NbIr<sub>3</sub>(100)/KGa<sub>3</sub>(112) was studied in r2SCAN+rVV10 (remark: this method failed a lab check: work of separation), where its work of separation equals 3.65 J/m².

Within r2SCAN+rVV10, cubic CdSe(110)/ZnCr<sub>2</sub>O<sub>4</sub>(110) is found to have a work of separation of 1.17 J/m², a shortest distance across of 2.31 Å and an interface dipole of 0.0551 eV.